Hf$_{3}$TaFe$_{8}$ (P3m1, no. 156) by r2SCAN → shear modulus G 96 GPa, elastic modulus 238 GPa
CdPb$_{2}$As$_{2}$ (R$\bar{3}$m, no. 166) by r2SCAN+rVV10 → shear modulus G 19 GPa, elastic modulus 50 GPa
D019 Mn3Ga (P63/mmc) by r2SCAN → highest magnetic moment on any atom 3.76 Bohr magnetons, saturation magnetisation μ_0M_s 0.77 T, magnitude of the spin polarisation of the Fermi-level density of states 5 %, ferromagnetic stabilization energy relative to the lowest competing magnetic order -93.9 meV per magnetic atom [experiment: ordered moment = 2.4 μB (D0_19, for Mn); Mn3Ga (D0_19, P63/mmc): saturation magnetisation = 0.0591 T (300 K, sputtered film on Ru (0001))]
Ga$_{5}$TiO$_{4}$ (P$\bar{3}$m1, no. 164) by r2SCAN (remark: the magnetic order is undecided) → highest magnetic moment on any atom 0.47 Bohr magnetons, saturation magnetisation μ_0M_s 0.00 T, magnitude of the spin polarisation of the Fermi-level density of states 0.00 %, ferromagnetic stabilization energy relative to the lowest competing magnetic order 0.0 meV per magnetic atom
AsTeF (P2$_{1}$, no. 4) by r2SCAN+rVV10 → mean atomic volume 24.2 Å³/atom
Sc$_{2}$VCr$_{2}$Ge$_{4}$ (Pnma, no. 62) by r2SCAN → shear modulus G 69 GPa, elastic modulus 166 GPa
LiBa$_{4}$B$_{3}$N$_{6}$ (Im$\bar{3}$m, no. 229) by r2SCAN → mean atomic volume 17.3 Å³/atom
BaZnSnSe$_{4}$ (P4mm, no. 99) by r2SCAN → total magnetic moment per atom 0.00 μ_B/atom
MnAlSi2 (P21/m) by r2SCAN → D$_{calc}$ 3.72 g/cm^3, decomposition energy ΔE$_{d}$ (compound minus competing phases) 166 meV/atom, atomisation energy per atom 4.11 eV atom⁻¹, DOS(E$_{F}$) 0.36 per eV per atom
LaHfNbO$_{5}$ (P2$_{1}$, no. 4) by r2SCAN → total magnetic moment per atom 0.00 μ_B/atom
TaCrC (P4/nmm) by r2SCAN → highest magnetic moment on any atom 2.89 Bohr magnetons, saturation magnetisation μ_0M_s 0.00 T, magnitude of the spin polarisation of the Fermi-level density of states 0.00 %
Sb2SiSe5 (P-1) by r2SCAN+rVV10 → formation energy per atom -0.36 eV atom⁻¹